Computed values

Compound & Space group & Method & Remark & Enthalpy of mixing ΔH_mix from the I4/m end members Ag4TeSe5 and Ag4TeS5 [meV per atom] \\
\hline
monoclinic Ag4TeSe2S3 & C2/m, #12 & PET-OMat-S (machine-learned potential) & doubtful: the cell and its end members may not have kept one structure & 5.358 \\